Simulation summary

1. LiCsSiP₂ (C2/m): r²SCAN+rVV10 shortest Si–P distance 2.24 Å, shortest Li–P distance 2.39 Å, shortest Cs–P distance 3.54 Å
2. Al₃Ni₄Ta (R-3m): r2SCAN shortest Ni–Al distance 2.50 Å, shortest Ta–Ni distance 2.54 Å
3. K2SmHoTe4 (P2/m): r²SCAN+rVV10 shortest Ho–Te distance 3.08 Å, shortest Sm–Te distance 3.13 Å, shortest K–Te distance 3.46 Å
4. ZrCrCuS₄ (Imma): r2SCAN shortest Cu–S distance 2.28 Å, shortest Cr–S distance 2.45 Å, shortest Zr–S distance 2.55 Å
5. Au₄Ag₂Ba (I4/mmm): r2SCAN distance between nearest silver atoms 2.75 Å, distance between nearest gold atoms 2.85 Å, shortest Ba–Au distance 3.18 Å
6. Zn₈Rh (I4/mmm): r2SCAN shortest Rh–Zn distance 2.66 Å, distance between nearest zinc atoms 2.66 Å
7. Zn₄RhSc (F-43m): r2SCAN distance between nearest zinc atoms 2.46 Å, shortest Rh–Zn distance 2.90 Å, shortest Sc–Zn distance 2.91 Å
8. Ag₂CuSr₆ (C2/m): r2SCAN shortest Sr–Cu distance 3.08 Å, shortest Sr–Ag distance 3.28 Å
9. Sn₂ZrF₈ (C2/m): r²SCAN+rVV10 shortest Zr–F distance 2.02 Å, shortest Sn–F distance 2.09 Å
10. FrYS2 (R-3m): r²SCAN+rVV10 shortest Y–S distance 2.77 Å, shortest Fr–S distance 3.53 Å
11. AlRuHf (Cmcm): r2SCAN shortest Ru–Al distance 2.58 Å, shortest Hf–Ru distance 2.73 Å
12. LuCsP₂Se₇ (C2): r²SCAN+rVV10 shortest P–Se distance 2.18 Å, shortest Lu–Se distance 2.79 Å, shortest Cs–Se distance 3.65 Å
13. WSr₂NaO₆ (P2₁/c): r2SCAN shortest W–O distance 1.91 Å, shortest Na–O distance 2.30 Å, shortest Sr–O distance 2.49 Å
14. NiCe₂O₂Se₂ (P-4m2): r2SCAN shortest Ni–Se distance 2.33 Å, shortest Ce–O distance 2.35 Å
15. Au₂La₅Ge₂ (Cmce): r2SCAN distance between nearest germanium atoms 2.98 Å, shortest La–Au distance 3.16 Å
16. lead orthovanadate (Pb₃V₂O₈) (R-3m): r2SCAN shortest V–O distance 1.69 Å, shortest Pb–O distance 2.40 Å